DFT (r2SCAN) run on cubic WFePb2O6 [Fm-3m] finished: formation energy from the elements = -1.76 eV atom⁻¹
DFT (r2SCAN) run on Cr2Nb2C3 [C2/m] finished: formation energy from the elements = -0.39 eV atom⁻¹
hybrid DFT (HSE06) run on monoclinic SnMg2GeO6 [C2/m] finished: formation energy from the elements = -2.06 eV atom⁻¹
r²SCAN+rVV10 run on trigonal AlGaScN3 [P3m1] finished: formation energy from the elements = -1.32 eV atom⁻¹
hybrid DFT (HSE06) run on HfZrTi2V2Ru2 [P-4m2] finished: formation energy from the elements = -0.59 eV atom⁻¹
DFT (LDA) run on trigonal ZrHfSi2C4 [P3m1] (remark: doubtful: it includes the strain energy of another functional's geometry) finished: formation energy from the elements = -0.07 eV atom⁻¹
LAK run on tetragonal Ir2Mo3 [P4/mmm] (remark: doubtful: it includes the strain energy of another functional's geometry) finished: formation energy from the elements = -0.21 eV atom⁻¹
DFT (r2SCAN) run on chalcopyrite InAgS2 finished: formation energy from the elements = -0.58 eV atom⁻¹
MACE-MPA-0 (machine-learned potential) run on NaLi2LuP2 [P-3m1] finished: formation energy from the elements = -0.89 eV atom⁻¹
DFT (PBEsol) run on hexagonal Fe2SrO6 [P63/mcm] (remark: not the ground state) finished: formation energy from the elements = -1.64 eV atom⁻¹
DFT (PBEsol) run on trigonal NbBaAs2O8 [P-3m1] finished: formation energy from the elements = -1.97 eV atom⁻¹
hybrid DFT (HSE06) run on trigonal Ti2Ta2NiCo6 [P3m1] finished: formation energy from the elements = 0.17 eV atom⁻¹
BEEF-vdW run on monoclinic ZrHf5N2 [C2] (remark: doubtful: it includes the strain energy of another functional's geometry) finished: formation energy from the elements = -0.90 eV atom⁻¹
DFT (PBEsol) run on orthorhombic BiCd2PS6 [Cmc21] finished: formation energy from the elements = -0.34 eV atom⁻¹
vdW-DF3-opt1 run on rhombohedral CuAg6 [R-3] finished: formation energy from the elements = 0.05 eV atom⁻¹
r²SCAN+D3(BJ)-ATM run on rhombohedral RuY [R-3m] finished: formation energy from the elements = 0.06 eV atom⁻¹